Simulation summary

We ran PBEsol ΔSCF on r²SCAN+rVV10 geometries on a Si atom (in C4H12NSi; bonded to N and 2 C, and to O of the surface) of reacted SiMe3(NMe2) (split into C4H12NSi (on Ir and O) and CH3 (on O)) on Ir(111) with a quarter monolayer of O adsorbed at fcc hollows in a (2×2) pattern (areal coverage of 0.98 per square nanometer) (remark: not checked against measurements; other products may be lower) and found that its core-level Si 2p3/2 binding-energy shift (relative to Si bonded to N and 3 C in gaseous SiMe3(NMe2), after adding the adsorbate-free surface's work function) is 1.45 eV. When one CH4 molecule in amorphous SiO2 (at one cell's bottleneck, in a ring of 8 Si and 8 O atoms, centred 2.02 Å from the nearest atom of the undisturbed glass, closest contact H to O 2.14 Å, at the transition state) is calculated with r²SCAN+rVV10 (remark: a learned potential made the glass), the harmonic vibrational frequency of the guest's 13th highest mode with the glass atoms frozen is 310 cm⁻¹ and the harmonic vibrational frequency of the guest's 14th highest mode with the glass atoms frozen is 120 cm⁻¹. We ran r²SCAN+rVV10 on Ru(0001) + 11.9 H/nm² (adsorbed on the bare surface) (0.76 nm² supercell) (remark: from a provisional projection) and found that its initial-state average ICOHP of the back bonds to Ru left unbroken, for surface Ru that gains 2 added H neighbors is -1.57 eV and its average back-bond ICOHP to Ru after surface modification (unbroken bonds, surface Ru with 2 added H) is -1.45 eV. We ran r²SCAN + T-matrix and Boltzmann transport on a N_Sb center in AlSb (aluminum antimonide) (F-43m, no. 216) (charge q = 0, n_def = 1×10²⁰ cm⁻³) (remark: this method missed its lab check) and found that its lattice thermal conductivity (LTC) at T = 200 K is 34.9 W/mK, its lattice thermal conductivity (LTC) at T = 400 K is 20.1 W/mK and its lattice thermal conductivity (LTC) at T = 600 K is 14.5 W/mK.